Mg2CdHgSe4 [I-4, No. 82] by HSE06 hybrid DFT -> density 5.071 g/cm³, mean distance to the nearest neighbour 2.599 Å, lattice constant a 6.044 Å, lattice constant c 12.14 Å, mean distance from Hg to its 4 nearest neighbours 2.676 Å, mean distance from Cd to its 4 nearest neighbours 2.658 Å
InAlBP3 [Cm, No. 8] by DFT (PBEsol) -> mean electron mass 0.33 m_e